Computed values

1. the gas-phase dissociative ionization e⁻ + SiMe(OSiH3) → SiMe + SiH3O⁺ (rearranged) + 2 e⁻: ωB97M-V//ωB97X-D3(BJ) (remark: not checked against measurements) minimum energy thermochemically required for the reaction at 0 K 11.56 eV
2. gas-phase dissociative electron attachment e⁻ + MoCp(CO) → MoCp⁻ + CO: B2GP-PLYP-D3(BJ)//ωB97X-D3(BJ) (remark: not checked against measurements; a ground state's spin is unsure; spin-contaminated) minimum energy thermochemically required for the reaction at 0 K 1.57 eV
3. Ti(SH)₃⁺ + SH⁻ channel in the electron-impact ion-pair dissociation of gas-phase Ti(SH)₄: PBE0-D3(BJ)//ωB97X-D3(BJ) (remark: not checked against measurements) minimum energy thermochemically required for the reaction at 0 K 8.64 eV
4. the gas-phase ion-pair formation e⁻ + Ru(CO)2(PF3) → Ru(CO)(PF3)⁻ + CO⁺ + e⁻: B2GP-PLYP-D3(BJ)//ωB97X-D3(BJ) (remark: not checked against measurements) minimum energy thermochemically required for the reaction at 0 K 14.16 eV